1. 4H-silicon carbide, Sc_{Si}–Si_{C} pair, 4H polytype, charge +3, Cs symmetry, local vibrational mode: the 3rd highest of 3, mostly of atoms other than the defect's Si, in a phonon gap: r2SCAN mode KE fraction on one C (1.91 Å from defect Si) 0.51, fraction of the mode's kinetic energy on one Si atom 2.43 Å from the defect Si atom 0.04, fraction of the mode's kinetic energy on one Si atom 2.39 Å from the defect Si atom 0.04, fraction of the mode's kinetic energy on one Si atom 2.44 Å from the defect Si atom 0.04, mode KE fraction on one C (1.88 Å from defect Si) 0.02
2. cubic boron arsenide, Si_{As}–H_{i} pair, charge 0, Cs symmetry, local vibrational mode: the 3rd highest of 9: r2SCAN mode KE fraction on one B at 1.98 Å from defect Si (higher of 2 values) 0.39, fraction of the mode's kinetic energy on a B atom 1.98 Å from the defect's Si atom (smaller fraction of 2 such atoms) 0.36, mode kinetic energy fraction on the defect Si 0.20
3. bixbyite yttrium oxide, N_{O}–V_{O} pair, charge 0, C1 symmetry, local vibrational mode: the only one, mainly a stretch of Y-N: r2SCAN (remark: may lie within the host's longitudinal optical band) mode kinetic energy fraction on the defect N 0.66, mode KE fraction on one Y (2.20 Å from defect N) 0.02, vibration angle of the defect's N atom from a ⟨111⟩ direction 4 deg
4. cubic Sc2O3 [Ia-3], N on O's site next to a vacancy of O, charge -1, C1 symmetry, local vibrational mode: the only one: r2SCAN (remark: may lie within the host's longitudinal optical band) mode kinetic energy fraction on the defect N 0.55, mode KE fraction on one Sc (2.05 Å from defect N) 0.03, vibration angle of the defect's N atom from a ⟨111⟩ direction 27 deg